ZrCp(NMe2)3 adsorbed on hydroxylated α-Al2O3(0001), with 15.3 bridging OH per nm², associative (non-dissociative) adsorption at 0.73 nm⁻² | HSE06-D3//r2SCAN+rVV10 (remark: not checked against measurements) | adsorption energy (negative if bound) -1.27 eV
dicobalt hexacarbonyl tert-butylacetylene adsorbed on bare TiN(100), associative (non-dissociative) adsorption at 0.56 nm⁻² | r2SCAN+rVV10 (remark: this method missed its lab check; partly dissociated, with a bond stretched by over 18%) | adsorption energy (negative if bound) -2.91 eV
SiHMe3 adsorbed on Si(110), with one H on each top Si atom, associative (non-dissociative) adsorption at 0.80 nm⁻² | HSE06-D3//r2SCAN+rVV10 (remark: not checked against measurements) | adsorption energy (negative if bound) -0.36 eV
N$_2$H$_4$ adsorbed on Si$_{0.5}$Ge$_{0.5}$(100) terminated by OH at every dimer Si and H at every dimer Ge, on alternating sides of the row, associative (non-dissociative) adsorption at 0.82 nm⁻² | RPBE-D3//r2SCAN+rVV10 (remark: not checked against measurements; one random arrangement of the alloy) | adsorption energy (negative if bound) -0.75 eV